{"formula": "InGaZnO4 in a low-density amorphous state at 4.75 g/cm³", "case": "In atom (bonded to 5 O; 2.80 Å from the defect) at interstitial H (charge -1; as a hydroxyl; nearest metals Ga at 2.5 Å, Zn at 2.7 Å, In at 2.8 Å, In at 3.1 Å and In at 3.1 Å)", "xc": "r2SCAN", "remark": "not checked against measurements; a learned potential made the glass; metals trap two of the electrons, and in HSE06 such forms are almost never as stable as charge +1; includes a lasting rearrangement of the glass; without the cell's charged background, about 0.2 eV higher per unit of positive charge; with the core hole its sign may differ", "In 1s XPS binding energy shift (initial-state approximation) referenced to the mean of all In sites in the defect-free film [eV]": 0.37, "initial-state In 1s core-level shift (CLS) from the same atom's binding energy in the pristine structure [eV]": 0.19}